Computed values

Crystal, System, Functional, Remark, "Removal energy at the easiest site found, with any ligands taken from the surface [eV]"
initially clean Al(111) after adsorption of 21.8 F atoms per nm², "removal of one surface atom as Al(g), 0.83 nm² slab cell", RPBE//r²SCAN+rVV10, "not checked against measurements; a rebuilt layer, which a real surface needn't reach; an upper bound", 3.98
"mixed H/Br-terminated Si(110), made from the one-H-per-top-Si-atom surface by replacing 9.6 H per nm² with Br", "removal of one surface atom as SiBr(g), 1.25 nm² slab cell", rev-vdW-DF2//r²SCAN+rVV10, "not checked against measurements; a rebuilt layer, which a real surface needn't reach; an upper bound", 4.80
initially clean Cu(111) after adsorption of 6.1 Cl atoms per nm², "removal of one surface atom as CuCl2(g), 0.66 nm² slab cell", RPBE//r²SCAN+rVV10, not checked against measurements; an upper bound, 2.81
"rearranged, initially bare monoclinic HfO2(001) surface in which 8.5 O atoms per nm² have each been replaced by 2 F", "removal of one surface atom as HfF4(g), 1.05 nm² slab cell", HSE06//r²SCAN+rVV10, "not checked against measurements; a rebuilt layer, which a real surface needn't reach; an upper bound", 2.20
initially clean Mo(110) after adsorption of 4.8 F atoms per nm², "removal of one surface atom as MoF4(g), 0.84 nm² slab cell", r²SCAN+rVV10, not checked against measurements; an upper bound, 7.82
"rearranged, fluorinated (-111) surface of monoclinic ZrO2 with fluorine on it, after adsorbing 3.0 molecules of HF per square nanometer", "removal of one surface atom as ZrF4(g), 1.33 nm² slab cell", rev-vdW-DF2//r²SCAN+rVV10, "not checked against measurements; a rebuilt layer, which a real surface needn't reach; an upper bound", 1.78
initially clean AlN(10-10) with 6.5 adsorbed HBr molecules per nm², "removal of one surface atom as AlBr3(g), 0.93 nm² slab cell", HSE06//r²SCAN+rVV10, not checked against measurements; an upper bound, 3.66
InP(110) + 8.2 Cl/nm² (adsorbed on the bare surface), "removal of one surface atom as PCl3(g), 1.47 nm² slab cell", HSE06//r²SCAN+rVV10, "not checked against measurements; a rebuilt layer, which a real surface needn't reach; an upper bound", 1.62
"rearranged form of amorphous Si3N4 with NH2 and NH, after adsorbing 1.7 HF per nm²", "removal of one surface atom as NH3(g), 1.16 nm² cell", HSE06//r²SCAN+rVV10, "not checked against measurements; a rebuilt layer, which a real surface needn't reach; an upper bound; one patch of a glass that a learned potential made", 1.54
"initially bare bixbyite In2O3(111), after adsorbing 10.1 HCl per nm²", "removal of one surface atom as InCl3(g), 1.78 nm² cell", HSE06//r²SCAN+rVV10, "not checked against measurements; a rebuilt layer, which a real surface needn't reach; an upper bound", 0.64
"initially bare NiSi(010) surface (Pnma, shortest axis b) at an adsorbed F coverage of 14.2 nm⁻²", "removal of one surface atom as Ni(g), 1.13 nm² slab cell", rev-vdW-DF2//r²SCAN+rVV10, "not checked against measurements; a rebuilt layer, which a real surface needn't reach; an upper bound; the starting surface has a lower form", 4.86
"rearranged form of bare β-Ga2O3(010), after adsorbing 5.1 HF per nm²", "removal of one surface atom as GaF3(g), 1.37 nm² cell", RPBE//r²SCAN+rVV10, "not checked against measurements; a rebuilt layer, which a real surface needn't reach; an upper bound", 2.74
"initially bare Pt(111), after adsorbing 22.5 O per nm²", "removal of one surface atom as PtO2(g), 0.80 nm² cell", RPBE//r²SCAN+rVV10, "not checked against measurements; a rebuilt layer, which a real surface needn't reach; an upper bound", 3.39
NiAl(110) + 4.3 Cl/nm² (adsorbed on the bare surface), "removal of one surface atom as AlCl3(g), 0.92 nm² slab cell", RPBE//r²SCAN+rVV10, not checked against measurements; an upper bound, 0.61
"rearranged form of amorphous InGaZnO4 with OH, after replacing 6.9 OH per nm² by Br", "removal of one surface atom as ZnBr2(g), 1.16 nm² cell", HSE06//r²SCAN+rVV10, "not checked against measurements; a rebuilt layer, which a real surface needn't reach; an upper bound; one patch of a glass that a learned potential made", 1.54
"anatase-phase TiO2(101) slab, bare at the start, after O → 2 F replacement at 2.6 O sites per nm²", "removal of one surface atom as TiF4(g), 1.16 nm² slab cell", rev-vdW-DF2//r²SCAN+rVV10, not checked against measurements; an upper bound, 2.90